zinc-blende GaAs [F-43m], Ca on Ga's site, with the pure elements as reservoirs
functional: rev-vdW-DF2 with HSE06 band edges
remark: a lower state may be missing; not checked against measurements
formation energy with the Fermi level at midgap: 0.47 eV
q minimizing the formation energy E_f(q) at E_F = E_g/2 above the VBM: -1 e

bare W(110) vs. amorphous Si3N4 (4.3 nm⁻² NH2, 4.3 nm⁻² NH), initial uptake of Mo(CO)6 after the inhibitor 1-hexyne (100 Pa; a layer with a one-molecule gap in each cell wherever it stays), at 10 Pa precursor
functional: transition-state theory on rev-vdW-DF2//r²SCAN+rVV10 (no better than guessing on published processes)
remark: this method missed its lab check on sticking probabilities; first steps on ideal surfaces, not a film's selectivity; one patch of a glass that a learned potential made; the slab has a lower form; this approach missed its lab check on selectivity; uptake on W(110) is rough
orders of magnitude by which uptake on W(110) is faster than on Si3N4 at 150 °C: -14.1
orders of magnitude by which uptake on W(110) is faster than on Si3N4 at 250 °C: -11.9
orders of magnitude by which uptake on W(110) is faster than on Si3N4 at 350 °C: -10.3

dissociation of adsorbed CH2NCH2 into adsorbed CH2NCH and H on Cu(111)
functional: r²SCAN+rVV10//rev-vdW-DF2
remark: the same calculation in rev-vdW-DF2 missed its lab check
E_TS − E_IS, with the adsorbed reactant as initial state: 1.32 eV

gaseous Zr(OtBu)2, name: bis(tert-butoxo)zirconium
functional: B2GP-PLYP-D3(BJ)//ωB97X-D3(BJ)
remark: not checked against measurements; spin-contaminated
vertical EA: 0.18 eV

La,Ce-codoped polar orthorhombic (Pca2_1) HfO2 with La on 6.25% and Ce on 3.12% of the cation sites and compensating vacancies on 1.56% of the O sites, σ = 0, single SQS configuration, Hf29La2CeO63
functional: r2SCAN meta-GGA
remark: not checked against measurements
arithmetic mean of the Voigt and Reuss bulk moduli: 201 GPa
shear modulus (Voigt–Reuss–Hill average): 101 GPa

NH2/NH-terminated amorphous Si3N4 (4.3 NH2/nm², 4.3 NH/nm²), reaction Mo(CO)6 → Mo(CO)5* + CO at a full inhibitor layer of CF3COOH (bound by CF3COOH + NH2* → C2O2F3* + NH3; 3.4 per nm²), in-plane cell area 1.16 nm², pressure of the gas 10 Pa
functional: transition-state theory on optB88-vdW//r²SCAN+rVV10
remark: not checked against measurements; from a constrained structure, not a true saddle; its edge-sharing tetrahedra may be unusually reactive; one patch of a glass that a learned potential made; the slab has a lower form; with estimated vibrations
decadic logarithm of the rate coefficient in s⁻¹ for reaction out of the adsorbed state at 250 °C: -5.9

the gas-phase reaction SnMe(NMe2)3 + H2O → SnMe(NMe2)2(OH) + HNMe2
functional: ωB97M(2)//PBE0-D3(BJ)
remark: not checked against measurements; the barrier from the reactants' complex may be much higher
one-step barrier height in enthalpy at 298 K with respect to the free reactants: 1.9 kJ/mol

bixbyite In2O3 [Ia-3], Mg on In's site next to a vacancy of In, charge 0, spin 1, on the In site with 6 O at a mean 2.18 Å and the In site with 6 O at a mean 2.19 Å, about C1 symmetry, nucleus: In with 5 O at 2.08 to 2.18 Å, 3.62 Å from the atom with the most spin
functional: r²SCAN on HSE06 geometries
remark: the isotropic part lacks core polarization
indium-115 isotropic HFC constant: -9.24 MHz
¹¹⁵In dipolar hyperfine coupling T (A∥ = A_iso + 2T): 0.79 MHz

Mo(NH2)(CO)4 adsorbed on Mo/N-terminated β-Mo2N(001)
functional: rev-vdW-DF2
Bader charge on the adsorbate (net): -2.05 e
work function change upon adsorption at one adsorbate per 1.62 nm²: 0.58 eV
top harmonic vibrational frequency of the adsorbed species: 3426 cm^-1

reaction of adsorbed Al(C2H5)3F with adsorbed TiF3 to give adsorbed Al(C2H5)2F and adsorbed Ti(C2H5)F3 on Al-terminated γ-TiAl(110)
functional: harmonic transition-state theory on optB88-vdW//rev-vdW-DF2
remark: the same calculation in rev-vdW-DF2 missed its lab check on barriers; a lower minimum lies just before the saddle
log10(k_f/s⁻¹) at 200 °C, per site at unit coverages: 5.4
log10(k_f/s⁻¹) at 300 °C, per site at unit coverages: 6.6
log10(k_f/s⁻¹) at 400 °C, per site at unit coverages: 7.6

free-standing (010) slab of monoclinic (P21/c) HfO2 with 6 cation layers, 2 HCl(ads) per side per cell, cell area 26 Å²
functional: r²SCAN+rVV10
remark: not checked against measurements; sensitive to the arrangement of H; the k-mesh can miss a band edge
average ionization potential of the two surfaces: 7.86 eV
electron affinity referenced to the mean vacuum level of the two surfaces: 3.86 eV
computed bandgap (counting any surface states): 4.00 eV

α-Al2O3 [R-3c], Sb on Al's site, net spin 1 μB at charge -1 and 0 μB at charge -2
functional: r2SCAN meta-GGA
remark: this method missed its lab check
(-2/-1) double acceptor level above the valence band: 6.25 eV
(-2/-1) double acceptor level below the conduction band: 0.90 eV

otherwise clean Si(001)-2×1 with one Sn atom in the nearest like top site not bonded to the site, reaction Cl* + H* → HCl(g) (recombinative desorption) at the two atoms of one dimer (Si-Cl and Si-H), periodic surface cell, 2.36 nm²
functional: HSE06-D3(BJ)//r²SCAN+rVV10
remark: not checked against measurements
energy change of reaction, final state = separated products: 2.81 eV

ScAl [Pm-3m], neutral Al vacancy, removed Al referred to the pure element
functional: RPBE on rescaled r²SCAN geometries
remark: not checked against measurements
formation enthalpy: 1.26 eV

HfO2:Ce (Pca2₁, Ce on 6.25% of cation sites), (001) film with ε_xx = ε_yy = -2% in the film plane, one quasirandom Hf30Ce2O64 supercell, monodomain, index 1 for the long axis, index 3 for the polarization direction relative to fluorite
functional: r2SCAN meta-GGA
remark: not checked against measurements
piezoelectric coefficient e33: -0.74 C m⁻²
piezoelectric coefficient e31: -1.00 C m⁻²
piezoelectric coefficient e32: -1.43 C m⁻²
piezoelectric coefficient e15: -0.03 C m⁻²
piezoelectric coefficient e24: 0.78 C m⁻²

substrate-free Hf0.5Zr0.5O2 film with a thickness of 5 cation layers, cut parallel to the (111) plane of the polar Pca21 crystal, P ∥ c, alternating Hf/Zr planes, 6 H2O(ads)/45 Å² on each face
functional: r²SCAN+rVV10
remark: not checked against measurements
average QTAIM charge of H2O with 1 cation neighbor at the surface with positive polarization charge: -0.02 e

reaction Mo(CH2CHCH2)Cp(CO)2* → Mo(CH2CHCH2)(CO)2* + (Cp)* on Mo(110) precovered with 4.6 H per nm², cell cross-section 1.75 nm^2
functional: optB88-vdW//rev-vdW-DF2
remark: the same calculation in rev-vdW-DF2 missed its lab check on clean surfaces' barriers; a bond is so stretched that an adsorbate may be little more than its pieces; an adsorbed state may be short-lived; DFT didn't follow the whole path
E_TS − E_IS, with the adsorbed reactant as initial state: 1.86 eV

the reaction Al(CH3)3Cl* + Rh(PF3)2* → Rh(CH3)(PF3)2* + Al(CH3)2Cl* on Rh(111)
functional: RPBE//rev-vdW-DF2
remark: this method puts whole depositions too far uphill; a pose with a barely broken bond is lower
reaction energy with each species adsorbed separately: -0.65 eV

polar orthorhombic (Pca21) HfO2 with Sr on 3.12% of the cation sites and compensating vacancies on 1.56% of the O sites, (111) film at -3% biaxial strain, one quasi-random Hf31SrO63 cell, uniform polarization reversal through the tetragonal structure
functional: HSE06 on r²SCAN+rVV10 geometries
remark: the tetragonal structure is no minimum here, so the path may pass by others
computed bandgap (at the transition state): 5.13 eV

Ni1 Si1 [Pnma], F hopping between interstitial positions, on the way F takes a site of Si and pushes that atom out, at the highest saddle for diffusion along [010], F next to 2 Si and 2 Ni
functional: r2SCAN meta-GGA
shortest F-Si interatomic distance: 1.77 Å
shortest F-Ni interatomic distance: 2.23 Å
distance between the F atom and the closest Si site of the perfect lattice: 1.32 Å
F hop length: 2.83 Å

gas-phase EI fragmentation pathway CHBr + e⁻ → CBr + H⁺ + 2e⁻
functional: r²SCAN-D4//ωB97X-D3(BJ)
remark: a ground state's spin is unsure
reaction threshold energy from thermochemistry at 0 K: 17.02 eV

B-La co-doped wurtzite AlN with 4.17% B and 4.17% La on the cation sites, σ = 0, single SQS configuration, Al44B2La2N48
functional: r2SCAN meta-GGA
static relative permittivity ε_r normal to c at constant strain: 9.10
ε_33^S (static): 10.63

monoclinic ZrO2 [P21/c], pair made of a substitutional Cl impurity at the O site and a substitutional N impurity at the O site, most stable geometry for each charge state
functional: DD-r²SCAN
remark: not checked against measurements
relaxation volume in charge state 0: 4.3 Å3
dE_f/dε for biaxial strain in the (001) plane, tension positive, q = 0: -267 meV/%
strain derivative of the defect formation energy under uniaxial tension along [100], charge state 0: -16 meV/%

isolated system of two neutral selenium atoms, minimum-energy electronic state among those found
functional: scalar-relativistic r²SCAN
energy of the highest occupied orbital at an internuclear distance of 0.25 Å: -3.27 eV
energy of the highest occupied orbital at an internuclear distance of 0.3 Å: -3.27 eV
energy of the highest occupied orbital at an internuclear distance of 0.35 Å: -4.26 eV
energy of the highest occupied orbital at an internuclear distance of 0.4 Å: -6.22 eV
energy of the highest occupied orbital at an internuclear distance of 0.45 Å: -3.62 eV
energy of the highest occupied orbital at an internuclear distance of 0.5 Å: -2.94 eV